1. BaIr2Sn4 in Pnma, No. 62: DFT (r2SCAN) average partial charge on barium by Bader partitioning 1.13 e, average partial charge on iridium by Bader partitioning -1.35 e, average partial charge on tin by Bader partitioning 0.39 e
2. YAlS3 in Ama2: r2SCAN+rVV10 (remark: elastically unstable) density ρ 2.78 g/cc
3. K2PbSnBr6 in R3, No. 146: r2SCAN shifted to the HSE06 gap + spin-orbit coupling refractive index extrapolated to infinite wavelength 2.10, high-frequency relative permittivity 4.43, optical constant n at 589 nm 2.37, long-wavelength birefringence 0.027, birefringence at 589 nm 0.045, absorption threshold for vertical transitions at α = 1 μm⁻¹ 1.93 eV
4. Rh8SbTe2 in Immm: DFT (r2SCAN) ρλ product along the least favorable axis 17.0 ×10⁻¹⁶ Ω m²